Calculated properties

We ran r2SCAN+rVV10 on a freestanding (011)-oriented Hf0.5Zr0.5O2 thin film 8 cation layers thick, cut from the ferroelectric orthorhombic Pca2_1 phase (polar axis c, Hf and Zr in alternate planes, in-plane lattice relaxed, with areas as cut, with 1 × (OH⁻ added on the positive face and H⁺ added on the negative face) per 37 Å² cell) (remark: not checked against measurements) and found that its effective coordination number CN_eff for cation plane 7, starting from the surface with positive polarization charge is 6.8 and its effective coordination number CN_eff for cation plane 8, starting from the surface with positive polarization charge is 5.3. When AlEt3 adsorbed on Si(100)-(2×1), with one H on each dimer atom (coverage 0.85 × 10¹⁴ cm⁻², molecular state) is calculated with HSE06-D3//r2SCAN+rVV10 (remark: not checked against measurements; counts from the monomer, though the vapour can be largely dimers), the adsorption energy (negative if bound) is -0.84 eV. We ran HSE06 on r2SCAN+rVV10 geometries on tetragonal (P42/nmc) Hf0.5Zr0.5O2 with Gd on 12.5% of the cation sites and compensating vacancies on 3.12% of the O sites (stress-free, one quasi-random Hf14Zr14Gd4O62 cell) (remark: not checked against measurements; the tetragonal cell is distorted, and is tetragonal only on average; nearer to cubic than to tetragonal; 4f levels left out) and found that its highest occupied level relative to that of the polar Pca2_1 phase, aligned at the anions is -0.01 eV and its conduction-band offset relative to the polar Pca21 phase (anion-aligned) is 0.31 eV. When gaseous As4 (name: tetraarsenic) is calculated with ωB97M-V//ωB97X-D3(BJ), the ΔE_relax (cation, neutral geometry → cation geometry) is -0.45 eV. We ran DFT (r2SCAN) on an O atom (of a hydroxyl; neighbours Zn at 1.99 Å (which has 4 O), Zn at 2.05 Å (4 O), In at 2.50 Å (4 O); H at 0.974 Å; 0.97 Å from the defect) at interstitial H (charge -1; as a hydroxyl; nearest metals Zn at 2.5 Å, Zn at 2.5 Å, In at 2.6 Å, Ga at 2.7 Å and Ga at 2.9 Å) in underdense amorphous InGaZnO4 of density 5.53 g/cm³ (remark: such values missed their lab check; a learned potential made the glass; metals trap two of the electrons, and in HSE06 such forms are almost never as stable as charge +1) and found that its ¹⁷O NMR quadrupolar coupling parameter C_Q is -5.29 MHz and its asymmetry parameter of the nuclear quadrupole interaction is 0.34. When the complex formed by aluminum substituting for gallium and the nitrogen self-interstitial in GaN (charge +2, spin 1/2, about C1 symmetry, nucleus: Ga with 4 N at 1.94 to 1.96 Å, 3.95 Å from the atom with the most spin) is calculated with DD-PBE0 on HSE06 geometries, the ⁶⁹Ga nuclear quadrupole coupling eQV_zz/h is 6.21 MHz and the net spin within the atom's Voronoi cell is 0.000 electrons. When the complex formed by a silicon-on-nitrogen antisite defect and a vacant nitrogen site in beta-Si3N4 (charge -1, spin 1/2, on the N site with 3 Si at a mean 1.74 Å and the N site with 3 Si at a mean 1.74 Å, about C1 symmetry, nucleus: Si with 2 N at 1.77 Å and 2 Si at 2.17 to 2.48 Å, 3.1 Å from the atom with the most spin) is calculated with PBEsol on HSE06 geometries (remark: this charge is never the stable one), the net spin within the atom's Voronoi cell is 0.073 electrons. When the gas-phase reaction [InHMe2]2 → 2 InHMe2 is calculated with a collision-limit estimate on r2SCAN-D4//PBE0-D3(BJ) (remark: not checked against measurements), the log10 of an upper bound on the high-pressure rate constant in s⁻¹ at 200 °C is 8.0, the log10 of an upper bound on the high-pressure rate constant in s⁻¹ at 300 °C is 10.0 and the log10 of an upper bound on the high-pressure rate constant in s⁻¹ at 400 °C is 11.4. We ran PBE0-D3(BJ)//ωB97X-D3(BJ) on the dissociation of an isolated SeO2Br molecule into SeOBr and O⁻ upon capture of a free electron (remark: not checked against measurements) and found that its E_th (thermochemical, 0 K) is 1.07 eV. When atomic H adsorbed on hydroxylated monoclinic HfO2(-111), with 2.3 terminal OH, 2.3 bridging OH and 2.3 H2O per nm² (coverage of 0.76 × 10¹⁴ cm⁻²) is calculated with HSE06-D3//r2SCAN+rVV10 (remark: not checked against measurements; the program warned about an electronic state), the adsorption energy (negative if bound) is -0.55 eV and the adsorption energy referenced to half a gas-phase H2 molecule is 1.72 eV. When a substitutional Br impurity at a lattice site 4.6 Å beneath the (100) surface of Mo is calculated with rev-vdW-DF2 (remark: this method missed its lab check on pure metals), the formation energy of substitutional Br on the Mo site relative to HBr(g) − 1/2 H2(g) and Mo(s) is 3.85 eV. We ran DFT (LDA) on Zn/Si co-substituted wurtzite AlN with cation-site fractions of 16.7% Zn and 16.7% Si ((0001) thin film under 0% biaxial strain, one quasirandom Al32Zn8Si8N48 supercell, monodomain state) (remark: not checked against measurements) and found that its elastic tensor component C11 is 379 GPa, its elastic tensor component C12 is 141 GPa, its elastic tensor component C13 is 112 GPa, its elastic tensor component C33 is 383 GPa and its elastic tensor component C44 is 105 GPa. When the transition state of the gas-phase silylation Cu(iPr-amd) + Si2H6 → Cu(SiH3) + SiH3N(C(CH3)(NCH(CH3)2))(CH(CH3)2) (singlet path; iPr-amd: N,N'-diisopropylacetamidinate) is calculated with ωB97X-D3(BJ), the incipient Si–N bond distance is 2.33 Å and the Mayer bond order of the forming Si-N bond is 0.32. When gaseous CFBrI2 (name: bromofluorodiiodomethane) is calculated with CCSD(T)//ωB97X-D3(BJ), the vertical IP is 9.46 eV. We ran PBE0-D3(BJ)//ωB97X-D3(BJ) on the gas-phase dissociation SiH3(CH2SiMe3) → SiH2(CH2SiMe3) + H (remark: not checked against measurements) and found that its D_0 is 3.68 eV. We ran r2SCAN+rVV10 on one NH3 molecule in fluorinated silicate glass (SiOF) containing 7 at.% F (Si36F8O68 cell) (transition state at the bottleneck of one cell, ring of 10 Si and 10 O atoms, centered 1.72 Å from the nearest atom of the unperturbed glass, shortest N–Si distance 2.00 Å) (remark: the glass is a bond-switching model) and found that its ω_harm of the guest (7th highest mode, fixed host) is 840 cm-1, its ω_harm of the guest (8th highest mode, fixed host) is 720 cm-1, its ω_harm of the guest (9th highest mode, fixed host) is 400 cm-1, its ω_harm of the guest (10th highest mode, fixed host) is 330 cm-1 and its ω_harm of the guest (11th highest mode, fixed host) is 160 cm-1.